First-principles data

When monoclinic CrTi2HfN4 in Cm is calculated with DFT-r2SCAN, the net magnetic moment μ is 0.11 μB per atom. We ran DFT-PBEsol on cubic WCo4Cu in F-43m (remark: doubtful: two programs disagree under PBEsol) and found that its k (589 nm) is 4.424 and its k (193 nm) is 2.338. We ran MACE-MPA-0 (machine-learned potential) on orthorhombic CoCu2 in Cmcm and found that its θD^el is 362.7 K. We ran optPBE-vdW on MnNiSeS in Pmm2 (1 + 1 superlattice) and found that its formation enthalpy is -0.45 eV atom⁻¹. We ran MACE-MPA-0 (machine-learned potential) on tetragonal Ca2Pd4SnGeSi2 in P4mm (1 + 1 superlattice) and found that its formation enthalpy is -0.74 eV atom⁻¹. When trigonal Cs6TeSe5 in P31m is calculated with DFT-PBEsol, the cell volume per atom is 43.4 Å3/atom. We ran DFT-r2SCAN on tetragonal Ni3Pt in I4/mmm and found that its density of states within about 0.4 eV of the Fermi energy is 1.114 states/eV per atom, its spin polarization near the Fermi level is -72.26 %, its largest local magnetic moment (spin contribution) is 0.868 μ_B and its M_orb for the most magnetic atomic species is 0.036 μ_B. We ran MGGAC on orthorhombic MnPd2Ge in Cmcm and found that its density of states within about 0.4 eV of the Fermi energy is 0.353 states/eV per atom, its spin polarization near the Fermi level is -11.51 % and its largest local magnetic moment (spin contribution) is 4.164 μ_B. When monoclinic Fe3CoPdPt in P2/m (2 + 2 superlattice) is calculated with DFT-PBEsol, the density of states within about 0.4 eV of the Fermi energy is 0.730 states/eV per atom, the spin polarization near the Fermi level is -38.68 % and the largest local magnetic moment (spin contribution) is 2.842 μ_B. When Cu2AlGaTe4 in Pc (2 + 2 superlattice) is calculated with DFT-HSE06, the hole eff. mass (directional harmonic avg.) is 0.262 mₑ. When triclinic Cu2InAlS2TeSe in P1 (2 + 2 superlattice) is calculated with CAM-B3LYP, the theoretical bandgap is 4.19 eV. We ran GW (G0W0@r2SCAN) on tetragonal CuBSeS in P-4 (2 + 2 superlattice) and found that its strong-absorption onset (α = 10 μm⁻¹) is 3.318 eV, its optical reflectivity at a wavelength of 589 nm is 25.55 %, its n(589 nm) is 3.044, its k (589 nm) is 0.000, its n(193 nm) is 2.469 and its k (193 nm) is 1.089. When orthorhombic MgLa2CN in Cmmm (1 + 1 superlattice) is calculated with PET-OMAD-S (machine-learned potential), the cell volume per atom is 19.9 Å3/atom. We ran MACE-MPA-0 (machine-learned potential) on BaEuZn4Si3Ge in Amm2 (1 + 1 superlattice) and found that its θD^el is 302.4 K. We ran r2SCAN-L on trigonal NaAgCdSeS in P3m1 (3 + 3 superlattice) and found that its formation enthalpy is -0.71 eV atom⁻¹. When tetragonal SrFeCoP2 in I-4m2 is calculated with DFT-HSE06, the formation enthalpy is -0.53 eV atom⁻¹. When tetragonal ordered Zr0.5Ti0.5Al3 in I4mm (1 + 1 superlattice) is calculated with EAM (force field), the Voigt–Reuss–Hill shear modulus is 13.22 GPa, the polycrystalline Young's modulus (Hill) is 37.31 GPa, the largest normal-mode wavenumber at the simulation cell's Brillouin-zone center is 278.1 cm⁻¹, the isotropic Poisson ratio (VRH) is 0.411, the longitudinal sound velocity vl (polycrystalline) is 4.960 km s⁻¹ and the polycrystalline shear wave velocity is 1.928 km s⁻¹. When hexagonal CrC in P6_3/mmc is calculated with DFT-PBEsol, the formation enthalpy is -0.08 eV atom⁻¹. We ran DFT-PBEsol on tetragonal EuLiTeF in P4/nmm and found that its cell volume per atom is 20.7 Å3/atom. Experimentally, MnSe (NaCl type, Fm-3m) has a band gap of 2.5 eV. When MnSe in P63/mmc is calculated with HSEsol (remark: not the ground state), the theoretical bandgap is 0.00 eV. We ran DFT-r2SCAN on hexagonal CeAuSi in P6_3mc (remark: doubtful: it includes the strain energy of another functional's geometry) and found that its formation enthalpy is -0.79 eV atom⁻¹. We ran DFT-PBEsol on tetragonal GeSe2 in I-42d and found that its median energy of optical transitions is 4.355 eV. When a two-dimensional structure of Mn2SSe2 (two layers, parallel, Se over S) is calculated with r2SCAN+rVV10, the density of states within about 0.2 eV of the Fermi energy is 0.253 states/eV per atom, the spin polarization near the Fermi level is 99.98 %, the largest local magnetic moment (spin contribution) is 4.021 μ_B and the adhesion energy between the two layers is 0.355 J m⁻². We ran DFT-r2SCAN on monoclinic Li2LaBiSe4 in P2/m and found that its theoretical bandgap is 1.75 eV. When tetragonal W2RhAg in P4/mmm is calculated with DFT-r2SCAN, the theoretical bandgap is 0.00 eV. When NbSeS in P3m1 (3 + 3 superlattice) is calculated with r2SCAN+D3(BJ), the theoretical bandgap is 0.00 eV. We ran DFT-PBEsol on Sr3Ca3Zn2 in Pmma (2 + 2 superlattice) and found that its formation enthalpy is -0.08 eV atom⁻¹. When Ba2Sr2SeSTe2 in Pm (2 + 2 superlattice) is calculated with DFT-HSE06, the crystal density is 4.663 g/cm³, the mean nearest-neighbour (NN) spacing is 3.198 Å, the unit-cell edge length a is 9.406 Å, the lattice parameter b is 4.648 Å, the unit-cell edge length c is 13.29 Å and the conventional unit cell angle β is 90.01 deg. We ran DFT-HSE06 on tetragonal TaNbWAl in P4mm (1 + 1 superlattice) and found that its density of states within about 0.4 eV of the Fermi energy is 0.430 states/eV per atom. When orthorhombic MnFeIr4Co2 in Pmmm (2 + 2 superlattice) is calculated with DFT-PBEsol (remark: not the ground state; doubtful), the cell volume per atom is 12.4 Å3/atom. When monoclinic Sc2AlGaN4 in Pm (1 + 1 superlattice) is calculated with MACE-MPA-0 (machine-learned potential), the Voigt–Reuss–Hill shear modulus is 48.28 GPa, the polycrystalline Young's modulus (Hill) is 130.3 GPa, the largest normal-mode wavenumber at the simulation cell's Brillouin-zone center is 627.6 cm⁻¹, the isotropic Poisson ratio (VRH) is 0.350, the longitudinal sound velocity vl (polycrystalline) is 7.281 km s⁻¹ and the polycrystalline shear wave velocity is 3.498 km s⁻¹. We ran rev-vdW-DF2 on PtWSe4 in R-3m (2 + 2 superlattice) and found that its cell volume per atom is 21.9 Å3/atom.